Simulation summary

zinc tin nitride (space group P-6m2, hexagonal)
functional: vdW-DF-cx
DOS near E_F (about ±0.2 eV): 0.263 states/eV per atom

BN (space group Fmm2), +2.4% biaxial strain in the (010) plane
functional: DFT (LDA)
lowest optical-branch frequency at the BZ center (negative for an imaginary mode): 742.4 cm-1

CdGa2GeN4 (space group I-4), -1.5% biaxial strain in the (001) plane
functional: HSE06@PBE
calculated band gap E_g: 2.13 eV

As2Ga3P (space group I-4m2, tetragonal), in the unit cell of In3PAs2
functional: DFT-PBE
⟨d_NN⟩: 2.637 angstrom
mean bond length between the Ga site and its 4 nearest neighbours: 2.647 angstrom

L12 TiZn3 (space group Pm-3m, cubic), in the unit cell of VZn3
functional: DFT-PBEsol
DOS near E_F (about ±0.2 eV): 0.721 states/eV per atom
Fermi velocity averaged over the Fermi surface: 3.778 10⁵ m/s
highest spin magnetic moment among all atomic sites: 0.000 μB

ordered GaTe0.5Se0.25S0.25, two-dimensional crystal
functional: DFT-PBEsol
remark: doubtful
CBM depth below vacuum: 4.07 eV

AlILiP (space group P63mc, hexagonal)
functional: DFT-PBEsol
unit-cell edge length a: 4.251 angstrom
unit-cell parameter c: 13.18 angstrom
D_calc: 3.088 g/cm3
⟨d_NN⟩: 2.422 angstrom
shortest center-to-vertex distance in the Li coordination polyhedron: 2.459 angstrom
longest Li bond length in the first coordination shell: 2.459 angstrom

antifluorite potassium telluride, (110) in-plane biaxial strain of -0.5%
functional: DFT (LDA)
energy relative to the unstrained structure: 0.177 meV/atom
half-trace of the in-plane stress tensor (compression negative): -0.140 GPa

Cd7S3Se2Te2 (space group Imm2, orthorhombic), (010) in-plane biaxial strain of -0.5%
functional: PBE+D3(BJ)
conduction-band effective mass: 0.07 m_0

tantalum mononitride (space group P63mc, hexagonal)
functional: DFT-r2SCAN
bulk modulus: 264 GPa
experiment: TaN (phase not stated): bulk modulus 288 GPa

ordered WS1.5Te0.5 (space group P3m1, trigonal)
functional: PBE+D3(BJ)
volume: 18.9 Å3/atom

Ca2HfRuO6 (space group I4/m)
functional: DFT-PBEsol
volume: 12.0 Å3/atom